compound & symmetry & method & remark & result \\
\hline
orthorhombic BaSrGeO4 & No. 19 & DFT (r2SCAN) & - & C44 39.0 GPa; C55 47.5 GPa; C66 33.0 GPa \\
monoclinic La5Ga & No. 12 & DFT (r2SCAN) & - & C11 39.9 GPa; C12 15.8 GPa; C13 20.1 GPa; C22 53.2 GPa; C23 22.2 GPa; C33 43.5 GPa \\
Co2FeAl & Fm-3m & DFT (r2SCAN) & - & C11 306 GPa; C12 154 GPa; C44 164 GPa \\
tetragonal Ni2PdZn3 & No. 123 & DFT (r2SCAN) & - & C11 239 GPa; C12 112 GPa; C13 155 GPa; C33 181 GPa; C44 107 GPa; C66 77.5 GPa \\
orthorhombic Zr4AuC2 & No. 63 & DFT (r2SCAN) & - & C44 74.2 GPa; C55 102 GPa; C66 120 GPa \\
tetragonal TaVFe2 & No. 123 & DFT (r2SCAN) & - & C11 227 GPa; C12 93.1 GPa; C13 109 GPa; C33 222 GPa; C44 80.0 GPa; C66 74.4 GPa \\
α-ZrI2 & - & r2SCAN+rVV10 & - & C11 89.0 GPa; C12 13.3 GPa; C13 7.6 GPa; C22 94.0 GPa; C23 9.8 GPa; C33 30.6 GPa \\
rhombohedral MgTeF6 & No. 148 & DFT (r2SCAN) & - & C11 40.4 GPa; C12 -12.8 GPa; C13 18.1 GPa; C33 66.0 GPa; C44 38.8 GPa; C14 -18.2 GPa \\
orthorhombic LaPdAl2 & No. 63 & DFT (r2SCAN) & - & C11 111 GPa; C12 76.6 GPa; C13 57.0 GPa; C22 137 GPa; C23 65.9 GPa; C33 138 GPa \\
MgZr2Mn & P4/mmm & DFT (r2SCAN) & - & C11 136 GPa; C12 31.6 GPa; C13 43.1 GPa; C33 124 GPa; C44 56.9 GPa; C66 18.9 GPa \\
hexagonal SmCuPb & No. 186 & DFT (r2SCAN) & - & C11 143 GPa; C12 56.8 GPa; C13 43.5 GPa; C33 110 GPa; C44 59.4 GPa \\
monoclinic TlMnF4 & No. 15 & r2SCAN+U & - & C46 -7.6 GPa \\
orthorhombic Ca3Pd2P3 & No. 63 & DFT (r2SCAN) & - & C11 160 GPa; C12 46.0 GPa; C13 43.5 GPa; C22 122 GPa; C23 45.9 GPa; C33 114 GPa \\
Gd5Pt2In4 & Pbam & DFT (r2SCAN) & - & C44 41.4 GPa; C55 50.0 GPa; C66 35.6 GPa \\
cubic Ba2CaMoO6 & No. 225 & DFT (r2SCAN) & - & C11 241 GPa; C12 64.2 GPa; C44 57.7 GPa \\
C2H8N4O4Se & P-1 & r2SCAN+rVV10 & - & C45 4.7 GPa; C46 -2.4 GPa; C56 -5.4 GPa \\
Hf6Al6N & Fd-3m & DFT (r2SCAN) & - & C11 282 GPa; C12 63.9 GPa; C44 88.7 GPa \\
tetragonal Ti4NbGe3 & No. 140 & DFT (r2SCAN) & - & C11 304 GPa; C12 97.5 GPa; C13 77.0 GPa; C33 232 GPa; C44 46.0 GPa; C66 111 GPa \\
monoclinic Y5GeS5 & No. 12 & DFT (r2SCAN) & - & C46 -0.3 GPa \\
Ce2NCl3 & Ibam & r2SCAN+U & - & C11 72.6 GPa; C12 35.2 GPa; C13 19.4 GPa; C22 86.6 GPa; C23 32.2 GPa; C33 107 GPa \\
tetragonal MgV2Ir3 & No. 123 & DFT (r2SCAN) & - & C11 438 GPa; C12 83.1 GPa; C13 155 GPa; C33 283 GPa; C44 132 GPa; C66 87.2 GPa \\
rhombohedral Pd3AuAs8 & No. 148 & DFT (r2SCAN) & - & C11 187 GPa; C12 75.3 GPa; C13 88.1 GPa; C33 179 GPa; C44 73.6 GPa; C14 21.4 GPa \\
Ca3RhSi3 & Cmcm & DFT (r2SCAN) & - & C44 51.5 GPa; C55 69.5 GPa; C66 30.9 GPa \\
cubic Y12Co6Pd & No. 204 & DFT (r2SCAN) & - & C11 69.9 GPa; C12 43.4 GPa; C44 25.8 GPa \\
tetragonal Ti2Pt9Al & No. 123 & DFT (r2SCAN) & - & C11 364 GPa; C12 201 GPa; C13 200 GPa; C33 359 GPa; C44 131 GPa; C66 136 GPa \\
orthorhombic CoRhIr4 & No. 59 & DFT (r2SCAN) & - & C44 144 GPa; C55 232 GPa; C66 233 GPa \\
orthorhombic PbPdP2O7 & No. 62 & DFT (r2SCAN) & - & C11 118 GPa; C12 46.5 GPa; C13 29.4 GPa; C22 70.5 GPa; C23 21.1 GPa; C33 78.0 GPa \\
Mg5Ir6Sn & Cmmm & DFT (r2SCAN) & - & C44 113 GPa; C55 113 GPa; C66 67.2 GPa \\
Ca4Al3CrSiBO14 & P1 & r2SCAN+U & - & C44 73.3 GPa; C55 36.6 GPa; C66 41.9 GPa; C14 -1.7 GPa; C15 -7.8 GPa; C16 3.2 GPa \\
Sn2VF6 & C2/c & r2SCAN+U & elastically unstable & C46 -13.0 GPa \\
triclinic Fe2P2O7 & No. 2 & r2SCAN+U & - & C45 -9.3 GPa; C46 -6.3 GPa; C56 -8.4 GPa \\
triclinic Sr3Al3N5 & No. 2 & DFT (r2SCAN) & - & C11 209 GPa; C12 74.4 GPa; C13 55.7 GPa; C22 187 GPa; C23 90.0 GPa; C33 188 GPa \\